First-principles data

Crystal	Case	Method	Remark	Energy change of the overall reaction per etched atom [eV]
amorphous HfO<sub>2</sub> (6.7 F nm⁻²)	reaction Hf* + 4 F* + 4 Hhfac(g) → Hf vacancy + Hf(hfac)4(g) + 4 HF(g) at a top Hf atom (originally bonded to 5 F and 1 O), lateral cell area of 1.19 nm²	ωB97M-V//r²SCAN+rVV10	r2SCAN+rVV10 missed its lab check on which materials etch; one patch of a glass that a learned potential made; the surface is metastable, as it has a lower form	3.51